DFT results

With DFT (r2SCAN), we obtain for BaMg11Ag (space group C2/m) an elastic stiffness constant C$_{46}$ of 1.4 GPa.
With DFT (r2SCAN), we obtain for CaCoTa2N4 (space group Cmcm) a net magnetic moment μ of 0.00 μ_B/atom.
Calculations on Y$_{2}$Ir$_{5}$GeB$_{2}$ (space group No. 127) with DFT (r2SCAN) yield an ε$_{2}$ at 0.5 eV excluding the intraband (Drude) term of 45, an ε$_{2}$ at 0.75 eV excluding the intraband (Drude) term of 27, an ε$_{2}$ at 1 eV excluding the intraband (Drude) term of 25, an ε$_{2}$ at 1.25 eV excluding the intraband (Drude) term of 22, an ε$_{2}$ at 1.5 eV excluding the intraband (Drude) term of 20 and an ε$_{2}$ at 2 eV excluding the intraband (Drude) term of 18.
With DFT (r2SCAN), we obtain for Mo$_{2}$IrPt (space group No. 25) an elastic stiffness constant C$_{11}$ of 606 GPa, an elastic stiffness constant C$_{12}$ of 169 GPa, an elastic stiffness constant C$_{13}$ of 168 GPa, an elastic stiffness constant C$_{22}$ of 621 GPa, an elastic stiffness constant C$_{23}$ of 194 GPa and an elastic stiffness constant C$_{33}$ of 556 GPa.
Calculations on Cu2O3 (space group Cmmm) with DFT (r2SCAN) yield a d$_{NN}$(Cu–O) of 1.81 Å.
Calculations on SrAg$_{6}$In$_{6}$ (space group No. 71) with DFT (r2SCAN) yield an ε$_{2}$ at 3 eV excluding the intraband (Drude) term of 9.2 and an ε$_{2}$ at 5 eV excluding the intraband (Drude) term of 3.1.
With hybrid DFT (HSE06), we obtain for Cs$_{2}$Cu(CO$_{3}$)$_{2}$ (space group No. 12) a largest sphere-integrated Cu moment magnitude of 0.73 μ_B.
Calculations on Hf$_{3}$TiC$_{4}$ (space group No. 65) with DFT (r2SCAN) yield an ε$_{2}$ at 0.5 eV excluding the intraband (Drude) term of 27, an ε$_{2}$ at 0.75 eV excluding the intraband (Drude) term of 32, an ε$_{2}$ at 1 eV excluding the intraband (Drude) term of 25, an ε$_{2}$ at 1.25 eV excluding the intraband (Drude) term of 20, an ε$_{2}$ at 1.5 eV excluding the intraband (Drude) term of 17 and an ε$_{2}$ at 2 eV excluding the intraband (Drude) term of 15.
With DFT (r2SCAN), we obtain for Ti$_{4}$CN$_{3}$ (space group No. 13) an elastic stiffness constant C$_{46}$ of 14.0 GPa.
With r2SCAN+U, we obtain for VP$_{4}$O$_{12}$ (space group No. 12) a formation energy relative to the convex hull of 38 meV/atom and a crystal density of 2.27 g/cc.
Calculations on La$_{3}$Rh$_{4}$Sn$_{4}$ (space group No. 71) with DFT (r2SCAN) yield a resistivity–mean free path product along the worst axis of 28.2 ×10⁻¹⁶ Ω m².
Calculations on SrPdCuGa (space group No. 160) with DFT (r2SCAN) yield an atomic volume of 21.6 Å3/atom.
With DFT (r2SCAN), we obtain for LaMg$_{2}$Ag (space group No. 63) a formation energy per atom of -0.24 eV/atom.
Calculations on CeCr(AsO4)2 (space group P-3) with r2SCAN+U yield a magnetisation μ$_{0M}$ of 0.30 T.
With r2SCAN+rVV10, we obtain for BaSrPtGe (space group No. 160) an elastic stiffness constant C$_{11}$ of 63.5 GPa, an elastic stiffness constant C$_{12}$ of 27.5 GPa, an elastic stiffness constant C$_{13}$ of 6.9 GPa, an elastic stiffness constant C$_{33}$ of 26.4 GPa, an elastic stiffness constant C$_{44}$ of 2.8 GPa and an elastic stiffness constant C$_{14}$ of 0.8 GPa.
Calculations on Cs3Y2BiTe6 (space group C2/m) with r2SCAN+rVV10 yield a ⟨V$_{Bader}$⟩(Cs) of 40.1 Å³, a ⟨V$_{Bader}$⟩(Y) of 16.8 Å³, a ⟨V$_{Bader}$⟩(Bi) of 26.6 Å³ and a ⟨V$_{Bader}$⟩(Te) of 48.8 Å³.
Calculations on iridium-193 Mössbauer spectra of La$_{4}$RhIr$_{2}$ (space group No. 12) with DFT (r2SCAN) yield an isomer shift (IS) at the Ir site relative to Ir metal of 3.23 mm/s.
With r2SCAN+U, we obtain for Mn$_{2}$P$_{5}$O$_{16}$ (space group No. 13) a m*$_{DOS}$ (electrons) of 5.6 m0, a CB effective density of states at room temperature of 3.3e+20 cm^-3, a separation between the lowest conduction band and the next one of the same spin of 0.00 eV, a separation between the spin-up and spin-down conduction band minima of 2.43 eV, an effective mass of a hole (m*$_{h}$) of 4.2 m0 and a density of states effective mass of holes of 4.6 m0.
Calculations on Tl2TiCl4F2 (space group C2/m) with r2SCAN+rVV10 yield an atomic volume of 22.4 Å3/atom.
With DFT (r2SCAN), we obtain for Ta$_{4}$In (space group No. 12) an elastic stiffness constant C$_{11}$ of 321 GPa, an elastic stiffness constant C$_{12}$ of 112 GPa, an elastic stiffness constant C$_{13}$ of 116 GPa, an elastic stiffness constant C$_{22}$ of 282 GPa, an elastic stiffness constant C$_{23}$ of 141 GPa and an elastic stiffness constant C$_{33}$ of 251 GPa.
With hybrid DFT (HSE06), we obtain for BiGaO$_{3}$ (space group No. 26) a computed direct gap E$_{g}$^dir of 3.92 eV, a computed fundamental gap including spin–orbit effects of 3.37 eV and a computed E$_{g}$^dir (with SOC) of 3.63 eV.
Calculations on LuFe$_{4}$Ge$_{2}$ (space group No. 58) with DFT (r2SCAN) yield a Lu atomic magnetic moment μ(Lu) of -0.10 μ_B and a Ge atomic magnetic moment μ(Ge) of -0.05 μ_B.
Calculations on Ag$_{2}$(SO$_{4}$)F (space group No. 5) with r2SCAN+rVV10 yield a net magnetic moment μ of 0.00 μ_B/atom.
Calculations on Nb$_{2}$RuB$_{2}$ (space group No. 128) with DFT (r2SCAN) yield a formation energy per atom of -0.69 eV/atom.